Simulation summary

TiSi2O6 in the amorphous state, reaction Si-O + H2O → Si-OH + H-O of one molecule with one Si-O bond, at a representative 1.61 Å Si–O bond, attacked Si coordinated by 4 O, leaving O by 1 Si and 1 Ti, Si–O–Ti angle 139° / transition-state theory on r2SCAN+rVV10 (remark: not checked against measurements; a learned potential made the glass; other bonds change too; may be several orders of magnitude too high; the search is unsure in glasses with a metal; the attacked bond doesn't fully break; a higher saddle may lie on the way; no tunnelling or back reaction) / log10 of the rate constant in s⁻¹ (once the molecule is beside the bond, 25 °C): -12.4
the reaction IrCp(CO)2* → IrCp(CO)* + CO* on Ir(111) precovered with 3.7 NH per nm², 1.61 nm² cell / rev-vdW-DF2 (remark: this method missed its lab check on clean surfaces' barriers; the layer has a lower arrangement that the search missed; the search may have missed a lower arrangement of the layer) / energy of the transition state relative to the gas-phase reactant: -2.46 eV
B-diniobium pentoxide, Ni interstitial defect / G₀W₀@r2SCAN + r2SCAN relaxation energies (remark: a lower state may be missing; less sure for a partly filled d or f shell; a charge may not be stable; the host's gap is unsure; a doubtful quasiparticle; not converged with the cell's size; not checked against measurements) / transition level above valence band (+1/0): 3.83 eV
4H-carborundum, P-O pair (P_C–O_i), 4H polytype, charge 0, spin 1/2, on the quasi-cubic site of C, about C1 symmetry, nucleus: C with 4 Si at 1.86 to 1.90 Å, 5.4 Å from the atom with the most spin / PBEsol on HSE06 geometries (remark: this charge is never the stable one; probably depends on the cell's size; sensitive to the k-mesh) / net spin on the atom (in its Voronoi cell): 0.016 electrons
monoclinic ZrO2 [P21/c], Al on Zr's site next to Ta on Zr's site, charge +1, spin 1/2, about C1 symmetry, nucleus: O with 1 Al at 1.85 Å and 2 Zr at 2.05 to 2.17 Å, 2.67 Å from the atom with the most spin / DD-PBE0 on HSE06 geometries (remark: a lower, rearranged state exists) / isotropic ¹⁷O hyperfine coupling a: -7.07 MHz / axial ¹⁷O hyperfine coupling b (A∥ = a + 2b): -7.23 MHz / quadrupole coupling eQVzz/h of ¹⁷O: -1.07 MHz / net spin on the atom (in its Voronoi cell): 0.041 electrons
W diffusion along the coincidence interface of Ru(0001) with N-terminated wurtzite AlN(000-1), near-coincidence 4:3 cell, rotated through 30°, AlN layer under 0.5% and 0.5% in-plane strain / DFT-r2SCAN (remark: this method missed its lab check; an idealized interface) / activation energy including any defect formation (along [2-1-10]): 3.18 eV / activation energy including any defect formation (along [01-10]): 3.18 eV / activation energy in the easiest direction minus the bulk's: -2.08 eV / activation energy in the easiest direction minus the bulk's, plus the segregation energy: -2.55 eV
α-AlF3(01-12) at its fivefold site, reaction Al(OiPr)2* + F* → Al vacancy + AlF(OiPr)2(g) at a top Al atom (originally bonded to 5 F), 1.92 nm² cell / r2SCAN+rVV10 (remark: not checked against measurements; a state may be metastable) / desorption energy of the etch product: 5.72 eV
clean (100) surface of copper, Si atom (in SiH2; bonded to 2 H, and to 4 Cu of the surface) of reacted SiH2I2 (split into SiH2 (on Cu) and 2 × I (on Cu)), adsorbed at an areal density of 0.99/nm² / PBEsol ΔSCF on r2SCAN+rVV10 geometries (remark: its lab check passed, but had no case like this; other products may be lower) / core-level Si 2p3/2 binding energy (from the Fermi level, calibrated to one measured line): 99.24 eV
substrate-free HfO2 film with a thickness of 6 cation layers, cut parallel to the (010) plane of the polar Pca21 crystal, polarization along c, NH substituted for O on both surfaces, 2 per surface per 26 Å² cell / PBEsol on r2SCAN+rVV10 geometries (remark: not checked against measurements; the bare film is only metastable) / energy change from the bare film (per O replaced by NH, taking up NH3 and giving off H2O, negative if favorable): 0.765 eV
wurtzite ZnO with Na on 16.7% of the cation sites and In on 16.7% of the cation sites, stress-free, one quasi-random Zn32Na8In8O48 cell / r2SCAN+rVV10 / effective coordination number of Zn: 3.9 / mean bond length of Zn: 1.969 Å / effective coordination number of Na: 4.0 / mean bond length of Na: 2.212 Å / effective coordination number of In: 4.0 / mean bond length of In: 2.069 Å
near-interface O vacancy in a-Al2O3/β-Ga2O3(-201), d_int = 1.4 Å (in a-Al2O3, from interface #1) / HISS (remark: one site in one model; a metastable level in HSE06; the same calculation in HSE06 missed its lab check) / transition level above valence band of β-Ga2O3 (+1/0): 4.34 eV
Si(100)-(2×1), with one F on each dimer atom, etch step (*Si)2(*SiF)SiF + CF2(g) → (*Si)(*SiF)SiF-CF2-*Si (CF2 inserting into the Si-Si back bond), 1.18 nm² cell / r2SCAN+rVV10 (remark: so low a frequency is only rough) / lower bound on the transition state's imaginary frequency: 151 cm-1
AlN(0001) with three OH and one H2O per four outermost Al atoms, one on each, Cl atom (bonded to Si; accepting 2 H bonds from O; one of 2 alike) of intact adsorbed SiCl4, adsorbed at an areal density of 1.00/nm² / PBEsol ΔSCF on r2SCAN+rVV10 geometries (remark: not checked against measurements; the slab has an unscreened polarization field; the surface is metastable, as it has a lower form; partly dissociated, with a bond stretched by over 18%; a bond of the surface opens) / core-level Cl 2p3/2 binding-energy shift (relative to Cl bonded to Si in gaseous SiCl4): -3.31 eV
a-InGaZnO4 (cooling rate 3 K/ps), O atom (bonded to 2 In and 2 Zn; 2.75 Å from the defect) at an O vacancy with one H 2.2 Å away (charge -1; as H on metal; the missing O was bonded to 1 In, 1 Ga and 2 Zn; the metals nearest to the vacant site are Ga at 1.7 Å, Zn at 1.8 Å, Zn at 2.3 Å, In at 2.4 Å and Zn at 2.9 Å) / DFT-r2SCAN (remark: not checked against measurements; a learned potential made the glass; metals trap two of the electrons, and in HSE06 such forms are almost never as stable as charge +1; without the cell's charged background, about 0.2 eV higher per unit of positive charge; with the core hole its sign may differ) / initial-state O 1s binding-energy shift (relative to its element's mean in the defect-free film): -0.03 eV / initial-state O 1s binding-energy shift (relative to the same atom without the defect): -0.16 eV
the gas-phase ligand exchange WF6 + Ga(CH3)3 → W(CH3)F5 + Ga(CH3)2F / transition-state theory with Eckart tunneling on PW6B95-D3(BJ)//ωB97X-D3(BJ) (ωB97X-V for some structures) (remark: not checked against measurements) / log10 of the rate constant in cm³ molecule⁻¹ s⁻¹ (100 °C, high-pressure limit): -22.0 / log10 of the rate constant in cm³ molecule⁻¹ s⁻¹ (200 °C, high-pressure limit): -20.5 / log10 of the rate constant in cm³ molecule⁻¹ s⁻¹ (300 °C, high-pressure limit): -19.5 / log10 of the rate constant in cm³ molecule⁻¹ s⁻¹ (400 °C, high-pressure limit): -18.7
acid dissociation [Zr(C2O4)2(H2O)4] ⇌ [Zr(C2O4)2(OH)(H2O)3]⁻ + H⁺ in water, ligand, in any protonation state: oxalate / ωB97M-V/C-PCM//B3LYP-D4 with no outer waters and a literature proton hydration energy (remark: the same calculation in ωB97M-V/SMD missed its lab check) / pKa at 25 °C: -3.6
rutile tin(IV) oxide [P4_2/mnm, No. 136], Al-Ta pair (Al_Sn–Ta_Sn), charge +1, spin 1/2, about Cs symmetry, nucleus: Ta with 6 O at 1.92 to 2.06 Å, part of the defect, 4.7 Å from the atom with the most spin / DFT-HSE06 (remark: transition-metal guests' couplings missed their lab check; the isotropic part lacks core polarization; in a test radical the isotropic part was over 25% off the all-electron value) / axial ¹⁸¹Ta hyperfine coupling b (A∥ = a + 2b): 0.08 MHz
MoCl4* → MoCl3* + Cl* on the Si-terminated Mo3Si(110) surface with 3.7 N(CH3)2/nm² preadsorbed, cell cross-section 1.35 nm^2 / RPBE//rev-vdW-DF2 (remark: the layer rearranges into a higher form than its reference, and a lower one may exist; the search may have missed a lower arrangement of the layer) / activation barrier from the adsorbed reactant: 0.75 eV / energy of the transition state relative to the gas-phase reactant: 0.59 eV / energy of the transition state less that on the clean surface, both relative to the gas: 1.85 eV
GaAl3P4 [P-43m], K on Ga's site, an ordered alloy / DFT-r2SCAN / distance from the K atom to its nearest neighbour, P (charge +1): 2.86 Å / displacement of the K atom from the lattice site (charge +1): 0.61 Å / distance from the K atom to its nearest neighbour, P (charge 0): 2.80 Å / displacement of the K atom from the lattice site (charge 0): 0.62 Å / distance from the K atom to its nearest neighbour, P (charge -1): 2.76 Å / displacement of the K atom from the lattice site (charge -1): 0.45 Å
the gas-phase dissociative ionization e⁻ + TeH(NHtBu) → Te(NHtBu) + H⁺ + 2 e⁻ / PBE0-D3(BJ)//ωB97X-D3(BJ) (remark: not checked against measurements) / thermochemical threshold energy at 0 K: 16.09 eV
Ru(Me-amd)2(CO)2 adsorbed on Ru(10-15) precovered with 5.9 Si per nm², 1.69 nm² cell, Me-amd: N,N'-dimethylacetamidinate / rev-vdW-DF2 (remark: an adsorbed state may be short-lived) / longest Ru-N bond length within the adsorbate: 2.16 Å / longest C-N bond length within the adsorbate: 1.48 Å / longest C-C bond length within the adsorbate: 1.51 Å / longest Ru-C bond length within the adsorbate: 1.99 Å / longest C-O bond length within the adsorbate: 1.24 Å
isolated Ir adatom on Al(111) under 1.5% biaxial compressive strain / r2SCAN+rVV10 (remark: this method missed its lab check on metal adatoms) / adsorption energy from the free atom (negative if bound): -6.638 eV
amorphous oxide of In and Ga in the atomic ratio 1:1, O atom (bonded to 2 In and 1 Ga; 2.84 Å from the defect) at interstitial H (charge -1; as H on metal; nearest metals In at 1.7 Å, Ga at 2.7 Å, In at 2.8 Å, Ga at 2.8 Å and Ga at 3.4 Å) / DFT-r2SCAN (remark: not checked against measurements; a learned potential made the glass; usually not the lowest form at this charge; without the cell's charged background, about 0.2 eV higher per unit of positive charge; with the core hole its sign may differ) / initial-state O 1s binding-energy shift (relative to its element's mean in the defect-free film): 0.05 eV / initial-state O 1s binding-energy shift (relative to the same atom without the defect): -0.20 eV
C [Fd-3m], Hg on C's site, charge +1, spin 3/2, about Td symmetry, nucleus: C with 4 C at 1.49 to 1.56 Å, 1.49 Å from the atom with the most spin, mean of 12 alike / r2SCAN on HSE06 geometries / net spin on the atom (in its Voronoi cell): 0.007 electrons
As substituting for Si at the coincidence interface of tetragonal MoSi2(110) with N-terminated TiN(111), one solute atom per 0.71 nm², matched at 4:9 surface cells, rotated by 0.1°, TiN strained by 0.9% and 0.6% / RPBE (remark: not checked against measurements; an idealized interface, with no sites tried inside the TiN) / segregation energy from a substitutional site in bulk MoSi2 (negative if bound) (most stable site): -0.91 eV
zircon (ZrSiO4), B atom occupying an O lattice site / DD-RSH-CAM / transition level above valence band (+1/-1): 5.63 eV / transition level below conduction band (+1/-1): 2.37 eV / transition level above valence band (-1/-2): 6.32 eV / transition level below conduction band (-1/-2): 1.68 eV
single Nb atom on freestanding monolayer 1H-MoSe2 with one Mo and three adjacent Se atoms removed from the upper face, at the site where it settles coming from above, 77 atoms per repeat unit of the sheet / r2SCAN+rVV10 / highest filled level relative to the vacuum (on the atom's side): -5.32 eV / lowest empty level relative to the vacuum (on the atom's side): -4.89 eV
atomic Cl adsorbed on Al-terminated Al3Ta(110) precovered with 9.3 C per nm², 1.4 nm² cell / optB88-vdW//rev-vdW-DF2 (remark: the same calculation in rev-vdW-DF2 missed its lab check on clean surfaces; the surface itself rearranges; the layer rearranges into a lower form than its reference; the layer has a lower arrangement that the search missed; the search may have missed a lower arrangement of the layer; may include a further rebuilding of the surface) / adsorption energy (negative if bound): -4.65 eV
aqueous etching reaction in which HF acts with HCl to split the Si–N bond of Si(NH2)(OH)2-NH2 (a model cluster for Si3N4), associative mechanism, not the lowest pathway located, 3 additional explicit waters, preformed etchant complex at 1 mol/L / PBE0-D3(BJ)/SMD//B3LYP-D4 (remark: this method missed its lab check; ωB97M-V's Si-N barriers are far below those from measured etch rates) / Gibbs energy barrier at 25 °C (largest rise from the reactants or any minimum reached first): 51.8 kJ/mol
acid dissociation [La(C3H2O4)(H2O)8]⁺(aq) ⇌ [La(C3H2O4)(OH)(H2O)6](aq) + H2O + H⁺(aq), ligand, in any protonation state: malonate / ωB97M-V/SMD//B3LYP-D4 with 12 explicit outer waters (remark: this method missed its lab check; the method's mean absolute error on like measurements is 1.6 log units) / pKa at 25 °C: 12.6 / standard Gibbs energy of reaction at 25 °C: 71.7 kJ/mol
extra rhodium atom in phosphosilicate glass with a 1:8 P-to-Si ratio, EF halfway between the valence and conduction band edges / r2SCAN+rVV10 on r2SCAN geometries (remark: not checked against measurements; the glass is a bond-switching model) / most stable charge state: 1 e
beta-gallium sesquioxide, S-Ga pair (S_O–Ga_i), ground-state configuration in each charge state / DD-r2SCAN (remark: not checked against measurements) / relaxation volume (charge +1, Fermi level at the valence band top): 32.0 Å³ / relaxation volume (charge +1, Fermi level at the conduction band bottom): 39.2 Å³ / slope of the formation energy with tensile biaxial strain in the (001) plane (charge +1, Fermi level at the valence band top): -420 meV/% / slope of the formation energy with tensile strain under uniaxial stress along [100] (charge +1, Fermi level at the valence band top): -78 meV/%